Within r2SCAN meta-GGA, CaAgSe2 [R3m] is found to have a magnetic moment of 0.0 μB/atom. Within r2SCAN meta-GGA, CoS [P63mc] is found to have a magnetic moment of 0.0 μB/atom.